Calculated properties

Calculations on NaLaP₄O₁₂ in P2₁/c, monoclinic with DFT-r2SCAN yield a hole effective mass m_h* at 2° from the (001) normal of 5.4 m_e and a hole mass along the b-axis of 11 m_e. Calculations on TlInF₂ in P4mm, tetragonal with r²SCAN+rVV10 yield an average net Bader charge per Tl atom of 0.66 e, an average net Bader charge per In atom of 0.95 e and an average net Bader charge per F atom of -0.81 e. With DFT-r2SCAN, we obtain for Sc3ZnC2 in P63/mmc an average Bader volume per Sc atom of 10.6 Å³, an average Bader volume per Zn atom of 27.2 Å³ and an average Bader volume per C atom of 18.1 Å³. With r²SCAN+rVV10, we obtain for Na₂SnGeP₂ in P3m1, trigonal an average net Bader charge per Na atom of 0.83 e, an average net Bader charge per Sn atom of 0.34 e, an average net Bader charge per Ge atom of 0.16 e and an average net Bader charge per P atom of -1.08 e. With DFT-r2SCAN, we obtain for TiMo in Amm2, orthorhombic a ħω_p of 4.38 eV, a root mean square (RMS) electron velocity on the Fermi surface of 3.56 ×10⁵ m/s, a resistivity–mean free path product (ρλ) of 10.1 ×10⁻¹⁶ Ω m², a minimum unscreened plasma frequency of 3.64 eV, a max. plasma freq. of 5.13 eV and a product of resistivity and electron mean free path along the most favourable axis of 7.74 ×10⁻¹⁶ Ω m². Calculations on Ca2Ni2Ga in Immm with DFT-r2SCAN yield an unscreened free-electron (Drude) plasma energy of 4.08 eV, a lowest bare plasma energy over all polarisations of 2.35 eV, a lowest volume plasmon energy E_p of 11.74 eV, a localised surface plasmon Q factor (−ε_1/ε_2) for 633 nm light of 0.24, a solar absorptance at zero transmittance of 40 % and a daylight transmission at 10 nm thickness of 33 %. Calculations on MgAgZn in Immm, orthorhombic with DFT-r2SCAN yield a principal EFG component V_zz at the Zn site of 4.31 ×10²¹ V/m², an electric field gradient asymmetry η at the zinc nucleus of 0.27, a magnitude of e²qQ/h at the Zn site of 12.7 MHz and a position of the highest-frequency peak in the zinc NQR spectrum of 3.77 MHz. Calculations on Ca₂TiRh₄As₃ in P-4m2, tetragonal with DFT-r2SCAN yield an average net Bader charge per Ca atom of 1.40 e, an average net Bader charge per Ti atom of 1.35 e, an average net Bader charge per Rh atom of -0.70 e and an average net Bader charge per As atom of -0.45 e. Calculations on CsSr₂Br₅ in Immm, orthorhombic with DFT-HSE06 yield a theoretical minimum direct band gap of 5.15 eV and a theoretical energy gap including spin-orbit interaction of 5.06 eV. With DFT-r2SCAN, we obtain for YIr₂CuB in P4/mmm, tetragonal a perceptual lightness L* of 76, a CIE a* of 0.00, a CIELAB b* of 1 and a CIE 1976 a,b chroma of 1. Calculations on Sc₆PSe₃S₂ in C2/m, monoclinic with DFT-r2SCAN yield a wavelength of the reflectance dip of 480 nm and a reflectance at the dip of 13 %. With r²SCAN+rVV10, we obtain for Sn2OF2 in C2/m a shear elastic modulus of 15.7 GPa, a tensile modulus of 39.1 GPa, a Poisson ratio of 0.25, a theoretical density of 5.37 g/cm³, a B of 24.2 GPa and a universal anisotropy factor A_U of 1.2. In experiments on Sn2OF2 (C2/m), the density is 5.11 g/cm³ (single crystal, measured density). With r²SCAN+rVV10, we obtain for LiI·H₂O in Pmma, orthorhombic an in-plane electron effective mass of 0.57 m_e, a conduction-band density-of-states effective mass of 0.50 m_e, a CB effective density of states at 300 K of 8.8e+18 per cm³, a gap to the next-higher conduction band of 0.08 eV, a hole mass of 0.90 m_e and an effective hole mass in the layer plane of 1.0 m_e. Calculations on SrMnO3 in C2/c with DFT-r2SCAN yield a mean atomic spin moment of manganese including its induced spin density of 2.82 μ_B. With DFT-r2SCAN, we obtain for Sc₃AlO in Pm-3m, cubic an average volume per atom of 16.7 A^3/atom. Calculations on Mg₂SnF₆ in P-31m, trigonal with DFT-HSE06 yield a theoretical band gap of 5.49 eV.